Crystal  Symmetry  Method  Remark  Result
CdHgZn<sub>2</sub>S<sub>4</sub>  Cm, monoclinic  HLE16  -  hole effective mass m<sub>h</sub>* harmonically averaged over directions 0.683 m₀
Cs<sub>2</sub>Na<sub>3</sub>LiSbAs  Pm, monoclinic  PBEsol+D3  doubtful  hole effective mass m<sub>h</sub>* harmonically averaged over directions 0.312 m₀
Rb<sub>2</sub>AgCl<sub>7</sub>  I4/mmm, tetragonal  GGA-PBEsol  doubtful  hole effective mass m<sub>h</sub>* harmonically averaged over directions 0.657 m₀
B<sub>2</sub>NP  P-4m2, tetragonal  WC  -  hole effective mass m<sub>h</sub>* harmonically averaged over directions 0.259 m₀
Ag<sub>2</sub>Al<sub>2</sub>STe<sub>2</sub>Se  C2, monoclinic  GGA-PBEsol  doubtful  hole effective mass m<sub>h</sub>* harmonically averaged over directions 0.362 m₀
SrSnSe<sub>2</sub>  Cm, monoclinic  r²SCAN-L  -  hole effective mass m<sub>h</sub>* harmonically averaged over directions 0.166 m₀
Mg<sub>2</sub>ZnCdSn<sub>2</sub>O<sub>8</sub>  Imm2, orthorhombic  r²SCAN+D3(BJ)-ATM  doubtful  hole effective mass m<sub>h</sub>* harmonically averaged over directions 1.832 m₀
MgThI<sub>6</sub>  P-31m, trigonal  r²SCAN+rVV10  -  hole effective mass m<sub>h</sub>* harmonically averaged over directions 1.221 m₀
AlGa3Se8  P1  HSE06+D3(BJ)  -  hole effective mass m<sub>h</sub>* harmonically averaged over directions 1.093 m₀; G<sub>Hill</sub> 16.33 GPa; Young's modulus E in the Hill approximation 40.65 GPa; highest zone-center phonon frequency of the computed cell 433.8 cm^-1; formation energy referenced to the P-1 phases of GaSe<sub>2</sub> and AlSe<sub>2</sub> 0.833 meV atom⁻¹; Voigt-Reuss-Hill Poisson ratio ν<sub>VRH</sub> 0.245
K<sub>2</sub>Li<sub>2</sub>SeTe  P4mm, tetragonal  r²SCAN  doubtful  hole effective mass m<sub>h</sub>* harmonically averaged over directions 0.783 m₀
Tl<sub>2</sub>HSBr  P2<sub>1</sub>/m, monoclinic  r²SCAN  -  hole effective mass m<sub>h</sub>* harmonically averaged over directions 0.821 m₀
Cs<sub>2</sub>Rb<sub>2</sub>Br<sub>3</sub>I  Cmmm, orthorhombic  r²SCAN+D3(BJ)-ATM  doubtful  hole effective mass m<sub>h</sub>* harmonically averaged over directions 2.112 m₀
Mg<sub>2</sub>ZnSn<sub>3</sub>O<sub>6</sub>  Fmm2, orthorhombic  TASK  doubtful  hole effective mass m<sub>h</sub>* harmonically averaged over directions 0.922 m₀
MgCdZn<sub>2</sub>S<sub>4</sub>  Amm2, orthorhombic  r²SCAN  -  hole effective mass m<sub>h</sub>* harmonically averaged over directions 0.580 m₀
Mg<sub>4</sub>SnSiO<sub>8</sub>  F-43m, cubic  HSE06  doubtful  hole effective mass m<sub>h</sub>* harmonically averaged over directions 1.038 m₀
AuLiCuPSe4  I-4  HSE06  -  hole effective mass m<sub>h</sub>* harmonically averaged over directions 0.843 m₀